DFT results

* InNi$_2$Ti$_2$ [P4$_2$/mnm], r2SCAN structure: DFT (r2SCAN) ballistic conductance per area (across the (001) plane) 0.664 ×10¹⁵ S/m², ballistic conductance per area (across the (100) plane) 0.334 ×10¹⁵ S/m², ballistic conductance per area (across the (110) plane) 0.307 ×10¹⁵ S/m², ballistic conductance per area (across the (101) plane) 0.558 ×10¹⁵ S/m², ballistic conductance per area (across the (111) plane) 0.501 ×10¹⁵ S/m²
* Ni$_2$LuSi$_2$ [I4/mmm], r2SCAN structure: r2SCAN + SOC ballistic conductance per area (across the (001) plane) 0.873 ×10¹⁵ S/m², ballistic conductance per area (across the (100) plane) 0.697 ×10¹⁵ S/m², ballistic conductance per area (across the (110) plane) 0.665 ×10¹⁵ S/m², ballistic conductance per area (across the (101) plane) 0.740 ×10¹⁵ S/m², ballistic conductance per area (across the (111) plane) 0.694 ×10¹⁵ S/m²